At the r2SCAN+rVV10 level, polar orthorhombic (Pca21) HfO2 with Sc on 6.25% of the cation sites and compensating vacancies on 1.56% of the O sites ((111) film at +2% biaxial strain, one quasi-random Hf30Sc2O63 cell, uniform polarization reversal through the tetragonal structure) shows a volume per cation site (at the transition state) of 33.60 Å³ and a calculated band gap (at the transition state) of 4.4 eV. According to TASK, interstitial H near the Ge(001)/GeO2 interface (1.9 Å into the amorphous GeO2 from interface 2, bonded to 1 O at charge +1, bonded to 1 Ge at charge -1) (remark: one site in one model; its rebonding leaves an atom further out short of a bond; the same calculation in HSE06 missed its lab check) has a transition level above valence band of Ge (+1/-1) of 0.46 eV. At the rev-vdW-DF2 level, Ru in place of one Ti atom 3.1 Å below the Si/Ti-terminated TiSi(210) surface (axes b < c < a) (remark: this method missed its lab check on pure metals) shows a substitution energy (Ru taken from solid Ru, Ti returned to solid Ti) of 1.31 eV and a segregation energy (from the like site 5.1 Å deep, negative if this site is favored) of -0.06 eV. At the r2SCAN+rVV10 level, a free-standing (001) slab of antipolar orthorhombic (Pbca) HfO2 with 6 cation layers (indexed on a 10.0 × 5.2 × 5.0 Å cell, bare, doped with 2 N for O and 1 O vacancy per 52 Å² cell, dopants in the second cation layer) (remark: not checked against measurements; includes a move of the O vacancy to the surface) shows a mean change on doping in the bond vectors of cation layer 1 (counted from the face near the dopants) of 0.33 Å, a mean change on doping in the bond vectors of cation layer 2 (counted from the face near the dopants) of 0.41 Å, a mean change on doping in the bond vectors of cation layer 3 (counted from the face near the dopants) of 0.17 Å, a mean change on doping in the bond vectors of cation layer 4 (counted from the face near the dopants) of 0.04 Å, a mean change on doping in the bond vectors of cation layer 5 (counted from the face near the dopants) of 0.02 Å and a mean change on doping in the bond vectors of cation layer 6 (counted from the face near the dopants) of 0.01 Å.